Task: estimate the PBE0-D3(BJ) result for the gas-phase reaction TaBr5 + SiH4 → TaHBr4 + SiH3Br (remark: not checked against measurements).
Answer: reaction enthalpy at 298 K 32.1 kJ/mol and reaction entropy at 298 K and 1 bar 29 J/(mol K)

Task: estimate the CCSD(T)//ωB97X-D3(BJ) result for the gas-phase abstraction reaction of Zn(C2H5)2 with CH3 to give Zn(CH3CH)(C2H5) and CH4.
Answer: reaction enthalpy at 298 K -37.3 kJ/mol